First-principles data

crystal & system & theory & remark & result \\
\hline
the gas-phase dissociative electron attachment e⁻ + CCl3I → CCl3 + I⁻ & - & r²SCAN-D4//ωB97X-D3(BJ) & not checked against measurements & thermochemical reaction threshold ΔE(0 K) -1.59 eV \\
low-density amorphous InGaZnO$_4$ (5.53 g/cm³) & O atom (bonded to 2 In, 1 Ga and 1 Zn at 1.87 to 2.50 Å), non-defective cell, melt-quench realization 6 & LAK on r²SCAN geometries & such values missed their lab check; a learned potential made the glass & ¹⁷O quadrupolar coupling constant C_Q -2.70 MHz \\